Relaxed structures from a DFT study of B on Al's site next to Y on Al's site in AlN (P63mc)

They can include metastable forms, forms that only their symmetry keeps from distorting, and reference structures, such as a clean host or a free molecule. Many lattices were held, and may come from another functional. Learned potentials proposed many of the starting structures, and made any amorphous part.

A supercell with the defect (34 Al, 1 B, 36 N and 1 Y atoms, charge -1, net moment 1 μB), relaxed in r2SCAN:
72
Lattice="-7.7678 -2.6908 -4.9789 7.7678 2.6908 -4.9789 4.6607 -8.0725 4.9789" pbc="T T T"
N -1.654 -0.891 -8.089
N 1.349 -0.773 -7.958
Al -0.108 -1.801 -7.527
N 3.49 -2.008 -5.801
N -0.248 -1.939 -5.654
N 4.736 -4.563 -5.556
N -1.593 -4.533 -5.568
N 1.58 -4.441 -5.557
N -3.165 -1.835 -5.558
N 4.632 0.856 -5.574
Y 1.648 -0.945 -5.322
Al 4.663 -6.315 -4.977
Al 1.584 -6.246 -4.977
Al 3.21 -3.657 -4.989
Al -0.058 -3.638 -4.969
Al -1.624 -0.932 -4.971
Al 4.784 -0.943 -4.99
Al 6.187 1.784 -4.995
Al -3.147 -3.63 -4.94
N -1.46 -6.344 -3.13
N 1.575 -6.265 -3.077
N 7.78 -6.25 -3.103
N 4.599 -6.212 -3.098
N -0.019 -3.612 -3.069
N 3.105 -3.552 -3.1
N 6.228 -3.597 -3.071
N -1.597 -0.932 -3.064
N 4.653 -0.923 -3.092
N 7.77 -0.912 -3.089
N -4.583 -6.158 -3.03
N -3.166 -3.713 -3.04
N 1.535 -0.904 -3.022
Al 0.048 -7.2 -2.493
Al 3.112 -7.183 -2.492
Al -3.039 -7.128 -2.466
Al 6.171 -7.068 -2.547
Al -1.567 -4.581 -2.464
Al 1.563 -4.47 -2.491
Al 4.646 -4.452 -2.48
Al 7.806 -4.461 -2.499
Al -3.168 -1.872 -2.493
Al -0.011 -1.807 -2.472
Al 6.219 -1.806 -2.483
Al 9.369 -1.705 -2.48
Al 4.623 0.867 -2.483
Al 3.077 -1.779 -2.449
B -3.925 -4.906 -2.289
N 6.213 -6.876 -0.678
N -1.559 -9.883 -0.567
N 0.039 -7.182 -0.592
N 3.119 -7.195 -0.582
N -1.439 -4.514 -0.572
N 1.608 -4.471 -0.582
N 10.87 -4.494 -0.603
N 4.629 -4.432 -0.586
N 7.828 -4.435 -0.611
N -0.011 -1.798 -0.56
N 3.067 -1.774 -0.564
Al -0.016 -8.977 -0.005
Al -1.518 -6.301 0.01
Al 1.579 -6.264 0
Al 4.641 -6.215 0.007
Al 7.788 -6.211 -0.004
Al 0.055 -3.59 0.006
Al 6.232 -3.62 -0.021
Al 3.12 -3.525 0.051
Al 1.534 -0.89 0.135
N 4.654 -6.262 1.904
N 7.756 -6.297 1.899
N 1.586 -6.219 1.897
Al 3.106 -7.178 2.478
Al 6.195 -7.191 2.504

A supercell with the defect (34 Al, 1 B, 36 N and 1 Y atoms, charge -1, net moment 1 μB), relaxed in HSE06:
72
Lattice="-7.7678 -2.6908 -4.9789 7.7678 2.6908 -4.9789 4.6607 -8.0725 4.9789" pbc="T T T"
N -1.655 -0.891 -8.089
N 1.348 -0.772 -7.955
Al -0.11 -1.8 -7.528
N 3.487 -2.006 -5.805
N -0.244 -1.937 -5.652
N 4.736 -4.563 -5.556
N -1.594 -4.532 -5.567
N 1.581 -4.44 -5.556
N -3.165 -1.836 -5.556
N 4.632 0.855 -5.574
Y 1.648 -0.945 -5.33
Al 4.663 -6.316 -4.978
Al 1.584 -6.246 -4.978
Al 3.211 -3.656 -4.99
Al -0.058 -3.637 -4.969
Al -1.624 -0.933 -4.97
Al 4.784 -0.945 -4.991
Al 6.186 1.784 -4.996
Al -3.148 -3.632 -4.939
N -1.46 -6.345 -3.13
N 1.575 -6.264 -3.076
N 7.781 -6.251 -3.102
N 4.598 -6.211 -3.098
N -0.019 -3.612 -3.068
N 3.105 -3.551 -3.1
N 6.228 -3.597 -3.071
N -1.598 -0.934 -3.064
N 4.653 -0.924 -3.092
N 7.771 -0.911 -3.089
N -4.58 -6.149 -3.027
N -3.172 -3.72 -3.036
N 1.535 -0.904 -3.033
Al 0.048 -7.2 -2.493
Al 3.112 -7.183 -2.492
Al -3.038 -7.127 -2.466
Al 6.169 -7.066 -2.547
Al -1.567 -4.582 -2.464
Al 1.563 -4.47 -2.491
Al 4.646 -4.451 -2.48
Al 7.807 -4.461 -2.5
Al -3.168 -1.875 -2.493
Al -0.01 -1.807 -2.473
Al 3.076 -1.778 -2.45
Al 6.22 -1.806 -2.483
Al 9.371 -1.703 -2.48
Al 4.623 0.865 -2.483
B -3.929 -4.903 -2.29
N 6.213 -6.88 -0.676
N -1.559 -9.885 -0.567
N 0.04 -7.182 -0.592
N 3.119 -7.196 -0.581
N -1.438 -4.514 -0.571
N 1.609 -4.47 -0.581
N 10.87 -4.495 -0.603
N 4.629 -4.431 -0.585
N 7.829 -4.436 -0.611
N -0.009 -1.797 -0.56
N 3.065 -1.773 -0.564
Al -0.015 -8.977 -0.006
Al -1.518 -6.301 0.009
Al 1.58 -6.264 0
Al 4.642 -6.214 0.007
Al 7.788 -6.211 -0.003
Al 0.056 -3.59 0.005
Al 6.233 -3.62 -0.021
Al 3.121 -3.523 0.053
Al 1.533 -0.889 0.137
N 4.653 -6.262 1.905
N 7.756 -6.298 1.9
N 1.587 -6.217 1.897
Al 3.106 -7.179 2.478
Al 6.195 -7.192 2.502

A supercell with the defect (34 Al, 1 B, 36 N and 1 Y atoms, charge -1, net moment 1 μB), relaxed in PBEsol:
72
Lattice="-7.7678 -2.6908 -4.9789 7.7678 2.6908 -4.9789 4.6607 -8.0725 4.9789" pbc="T T T"
N -1.651 -0.891 -8.09
N 1.37 -0.783 -7.945
Al -0.105 -1.801 -7.527
N 3.491 -2.007 -5.81
N -0.238 -1.935 -5.651
N 4.735 -4.564 -5.558
N -1.594 -4.532 -5.565
N 1.582 -4.439 -5.556
N -3.161 -1.836 -5.557
N 4.632 0.854 -5.574
Y 1.652 -0.944 -5.33
Al 4.662 -6.319 -4.978
Al 1.585 -6.244 -4.977
Al 3.211 -3.655 -4.986
Al -0.054 -3.638 -4.97
Al -1.621 -0.931 -4.968
Al 4.784 -0.943 -4.987
Al 6.188 1.783 -4.999
Al -3.147 -3.631 -4.94
N -1.469 -6.341 -3.126
N 1.574 -6.265 -3.075
N 4.599 -6.214 -3.097
N 7.782 -6.25 -3.102
N -0.02 -3.612 -3.069
N 3.105 -3.551 -3.099
N 6.228 -3.597 -3.069
N -1.6 -0.937 -3.061
N 4.652 -0.924 -3.091
N 7.77 -0.912 -3.087
N -4.578 -6.136 -3.024
N -3.181 -3.728 -3.034
N 1.534 -0.904 -3.045
Al 0.045 -7.199 -2.492
Al 3.112 -7.185 -2.491
Al -3.044 -7.134 -2.467
Al 6.174 -7.068 -2.547
Al -1.564 -4.576 -2.465
Al 1.564 -4.47 -2.491
Al 4.646 -4.452 -2.479
Al 7.808 -4.46 -2.5
Al -3.17 -1.88 -2.495
Al -0.009 -1.806 -2.476
Al 3.075 -1.776 -2.454
Al 6.219 -1.805 -2.482
Al 9.373 -1.7 -2.482
Al 4.625 0.865 -2.482
B -3.964 -4.882 -2.298
N 6.215 -6.882 -0.676
N -1.558 -9.889 -0.569
N 0.038 -7.181 -0.59
N 3.117 -7.197 -0.581
N -1.439 -4.512 -0.573
N 1.611 -4.471 -0.583
N 10.869 -4.496 -0.603
N 4.627 -4.433 -0.583
N 7.829 -4.434 -0.61
N -0.004 -1.795 -0.561
N 3.065 -1.771 -0.568
Al -0.015 -8.978 -0.007
Al -1.522 -6.299 0.009
Al 1.578 -6.263 -0.001
Al 4.639 -6.219 0.006
Al 7.791 -6.212 -0.002
Al 0.058 -3.589 0.006
Al 6.231 -3.622 -0.02
Al 3.119 -3.522 0.053
Al 1.538 -0.892 0.14
N 4.651 -6.263 1.904
N 7.755 -6.298 1.902
N 1.587 -6.213 1.898
Al 3.103 -7.182 2.478
Al 6.194 -7.194 2.499

A supercell with the defect (34 Al, 1 B, 36 N and 1 Y atoms, charge -1, net moment 1 μB), relaxed in RPBE:
72
Lattice="-7.7678 -2.6908 -4.9789 7.7678 2.6908 -4.9789 4.6607 -8.0725 4.9789" pbc="T T T"
N -1.652 -0.891 -8.09
N 1.375 -0.786 -7.946
Al -0.104 -1.8 -7.529
N 3.488 -2.006 -5.806
N -0.243 -1.937 -5.651
N 4.736 -4.566 -5.557
N -1.595 -4.533 -5.566
N 1.581 -4.438 -5.555
N -3.163 -1.836 -5.557
N 4.631 0.854 -5.574
Y 1.65 -0.944 -5.323
Al 4.662 -6.321 -4.978
Al 1.586 -6.244 -4.977
Al 3.211 -3.657 -4.987
Al -0.057 -3.639 -4.969
Al -1.623 -0.931 -4.968
Al 4.785 -0.943 -4.988
Al 6.187 1.783 -4.999
Al -3.147 -3.63 -4.941
N -1.463 -6.345 -3.131
N 1.576 -6.265 -3.075
N 4.598 -6.214 -3.097
N 7.783 -6.249 -3.102
N -0.022 -3.612 -3.068
N 3.104 -3.55 -3.099
N 6.227 -3.597 -3.07
N -1.599 -0.935 -3.061
N 4.651 -0.925 -3.092
N 7.77 -0.912 -3.087
N -4.586 -6.141 -3.027
N -3.181 -3.719 -3.038
N 1.532 -0.903 -3.037
Al 0.048 -7.2 -2.492
Al 3.113 -7.186 -2.49
Al -3.043 -7.128 -2.468
Al 6.174 -7.07 -2.549
Al -1.57 -4.58 -2.466
Al 1.562 -4.469 -2.492
Al 4.645 -4.452 -2.48
Al 7.808 -4.46 -2.502
Al -3.17 -1.877 -2.495
Al -0.011 -1.807 -2.474
Al 3.074 -1.776 -2.451
Al 6.219 -1.805 -2.483
Al 9.371 -1.701 -2.481
Al 4.625 0.864 -2.482
B -3.946 -4.893 -2.294
N 6.214 -6.878 -0.676
N -1.558 -9.889 -0.567
N 0.039 -7.182 -0.591
N 3.119 -7.198 -0.58
N -1.436 -4.512 -0.572
N 1.611 -4.471 -0.583
N 10.869 -4.496 -0.604
N 4.626 -4.432 -0.584
N 7.831 -4.434 -0.612
N -0.005 -1.795 -0.559
N 3.065 -1.771 -0.567
Al -0.016 -8.977 -0.007
Al -1.521 -6.3 0.008
Al 1.579 -6.263 -0.001
Al 4.639 -6.217 0.008
Al 7.791 -6.21 -0.002
Al 0.059 -3.589 0.006
Al 6.232 -3.623 -0.024
Al 3.118 -3.522 0.051
Al 1.538 -0.892 0.141
N 4.651 -6.261 1.905
N 7.756 -6.299 1.901
N 1.587 -6.213 1.897
Al 3.104 -7.18 2.477
Al 6.193 -7.192 2.501
